Computed values

Q: What does HSE06 hybrid DFT give for TaCo2 [I4/mmm]?
A: The ΔEf is -0.30 eV/atom.

Task: estimate the r2SCAN meta-GGA result for rhombohedral In4Al3P4As3 [R3m].
Answer: ΔEf -0.48 eV/atom

Q: What does r2SCAN meta-GGA give for orthorhombic Sc5Sb4Te [Immm]?
A: The ΔEf is -1.19 eV/atom.

Task: estimate the r2SCAN meta-GGA result for tetragonal Sr2SiPtO6 [I4/m].
Answer: ΔEf -2.33 eV/atom

Q: What does r2SCAN meta-GGA give for tetragonal SrNbAsO2 [P4/mmm]?
A: The ΔEf is -2.07 eV/atom.

Q: What does AM05 give for CaCdPH [R-3m] (remark: doubtful: it includes the strain energy of another functional's geometry)?
A: The ΔEf is -0.61 eV/atom.

Task: estimate the r²SCAN+D3(BJ) result for orthorhombic Mo3Pt5 [Cmmm].
Answer: ΔEf -0.22 eV/atom

Q: What does GGA-PBEsol give for orthorhombic Hf2MgC [Cmcm]?
A: The ΔEf is -0.51 eV/atom.

Q: What does HSE06 hybrid DFT give for cubic K2SrPbI6 [Fm-3m]?
A: The ΔEf is -1.40 eV/atom.

Q: What does GGA-PBEsol give for orthorhombic WRu6Si5 [Cmmm]?
A: The ΔEf is -0.47 eV/atom.

Task: estimate the DFT-LDA result for Zn2N [P42/mnm].
Answer: ΔEf 0.23 eV/atom

Task: estimate the PET-MAD-S 1.6+D3(BJ) (machine-learned potential) result for trigonal PoPBr [P3m1].
Answer: ΔEf -0.14 eV/atom

Task: estimate the GGA-PBEsol result for triclinic KAuS2O8 [P-1].
Answer: ΔEf -1.33 eV/atom

Task: estimate the r2SCAN meta-GGA result for rhombohedral InTlCl6 [R-3].
Answer: ΔEf -1.05 eV/atom

Task: estimate the HSE06 hybrid DFT result for rhombohedral GdNaS2 [R-3m] (remark: doubtful: it includes the strain energy of another functional's geometry).
Answer: ΔEf -1.98 eV/atom

Q: What does GGA-PBEsol give for orthorhombic ScCoGeC [Pmc21]?
A: The ΔEf is -0.09 eV/atom.

Task: estimate the PET-OMat-S (machine-learned potential) result for rhombohedral MgCdIn4Se8 [R3m].
Answer: ΔEf -0.60 eV/atom

Q: What does GGA-PBEsol give for tetragonal CaRhP [P42/mmc]?
A: The ΔEf is -0.48 eV/atom.

Task: estimate the DFT-LDA result for trigonal Mg2Al2S2Se3 [P-3m1] (remark: doubtful: it includes the strain energy of another functional's geometry).
Answer: ΔEf -1.23 eV/atom

Q: What does PET-OMAD-S (machine-learned potential) give for ZrTa3Ga2 [Fmm2]?
A: The ΔEf is -0.31 eV/atom.

Q: What does DFT-LDA give for rhombohedral Mg4Pb3S6Se [R3m]?
A: The ΔEf is -1.02 eV/atom.

Q: What does DFT-LDA give for monoclinic In8Bi2AsP3 [Pm]?
A: The ΔEf is -0.04 eV/atom.

Q: What does GGA-PBEsol give for cubic LiBaSrO6At [F-43m]?
A: The ΔEf is -1.85 eV/atom.

Q: What does SevenNet-0 (machine-learned potential) give for Sc2IrCoGa4 [Amm2]?
A: The ΔEf is -0.65 eV/atom.

Task: estimate the PET-OMat-S (machine-learned potential) result for orthorhombic AuPd2Sn2 [Pmma].
Answer: ΔEf -0.42 eV/atom

Task: estimate the MACE-MPA-0 (machine-learned potential) result for tetragonal FeRh4Zn2Sn [P4/mmm].
Answer: ΔEf -0.38 eV/atom

Q: What does r2SCAN meta-GGA give for Y4GeBiSe2 [Imma] (Imma order with 46% unlike pairs)?
A: The ΔEf is -1.61 eV/atom.

Task: estimate the PET-OMat-S (machine-learned potential) result for Al3NiCu2 [P4mm].
Answer: ΔEf -0.31 eV/atom

Task: estimate the HSE06 hybrid DFT result for CoAl2Si2 [C2/m] (remark: doubtful: it includes the strain energy of another functional's geometry).
Answer: ΔEf -0.19 eV/atom

Q: What does DFT-LDA give for monoclinic Sn2Ge3Se2Te3 [C2/m] (remark: doubtful: it includes the strain energy of another functional's geometry)?
A: The ΔEf is -0.21 eV/atom.

Q: What does RPA@r²SCAN give for tetragonal Ti5ZnSi2 [I4/mmm]?
A: The ΔEf is -0.28 eV/atom.

Q: What does r2SCAN meta-GGA give for tetragonal Fe3Rh4Si [I4/mmm]?
A: The ΔEf is -0.40 eV/atom.